Computed values

| Crystal | Symmetry | Case | Method | Remark | Result |
|---|---|---|---|---|---|
| Ti₆AuGa | Pm3̄ | - | r²SCAN+rVV10 | the magnetic order is undecided | maximum local magnetic moment 0.34 Bohr magnetons; volume magnetization μ_0M 0.00 T; unsigned degree of spin polarisation at E_F 0.00 %; min(E_non-FM) − E_FM -1 meV per magnetic atom |
| quadruple perovskite SrCu₃Fe₄O₁₂ | - | element: O, hole: whole | r²SCAN, with a whole hole | - | full-core-hole (FCH) O 1s photoabsorption cross section at the lowest-energy peak 0.684 Mb |
| Y12Co6Si | Im-3 | - | DFT (r2SCAN) | - | mean atomic volume 23.6 Å³/atom |
| Mg₃Hg₂Se₅ | I4̄m2 | - | hybrid DFT (HSE06) | - | calculated E_g (direct) 1.41 eV |
| In3GaN4 | Cm | - | hybrid DFT (HSE06) | - | calculated E_g (direct) 1.06 eV; calculated band gap with SOC 1.06 eV; theoretical density 6.79 g/cm3; E_hull (compound itself excluded from the hull) 102 meV per atom |
| Mn3Ni5 | Cmmm | (221) surface | DFT (r2SCAN) | - | E_surf 2.17 J m⁻² |
| Rh₂ZnGa | P4/mmm | - | DFT (r2SCAN) | - | average energy of a set of vacancies 1.55 eV |
| Rb₃NbTe₂Se₂ | Pnma | - | r²SCAN+rVV10 | - | net spin moment 0.00 μB/atom |